According to r2SCAN ΔSCF on r2SCAN+rVV10 geometries, a surface Ru atom (bonded to 6 Al and 4 Ru, and to 2 C of the adsorbate; 0.2 Å above the adsorbate-free surface's top heavy atom; one of 2 alike) beside reacted Mo(CO)6 (split into C5MoO5 (on Al and Ru) and CO (on Al and Ru)) on clean RuAl(110) surface (θ = 1.00 nm⁻²) (remark: its lab check passed, but had no case like this; other products may be lower) has a core-level Ru 3d5/2 binding-energy shift (relative to the substrate's own line) of 0.45 eV, an initial-state part of the Ru 3d5/2 shift (relative to the substrate's own line) of 0.47 eV and a final-state (screening) part of the Ru 3d5/2 shift (relative to the substrate's own line) of -0.02 eV.